DFT results

K3(NO2)2I (C2/m, monoclinic), element: O by BSE on r²SCAN => X-ray linear dichroism (XLD) at the oxygen K edge 8.912 Mb